Computed values

## bare Mo(110) versus methylated amorphous SiO2 (a model of SiOCH), with 2.8 Si-CH3 and 1.4 OH per nm², initial uptake of bis(ethylcyclopentadienyl)ruthenium after the inhibitor acetylacetone (enol) (100 Pa; a layer with a one-molecule gap in each cell wherever it stays), precursor at 10 Pa
transition-state theory on r2SCAN+rVV10 (no better than guessing on published processes) results
remark: this method missed its lab check on sticking probabilities; first steps on ideal surfaces, not a film's selectivity; one patch of a glass that a learned potential made; the slab may have a lower form; this approach missed its lab check on selectivity; uptake on Mo(110) may be too high; uptake on SiOCH may be too high
log10 of the uptake rate on Mo(110) over that on SiOCH (250 °C): 8.0
log10 of the uptake rate on Mo(110) over that on SiOCH (350 °C): 5.9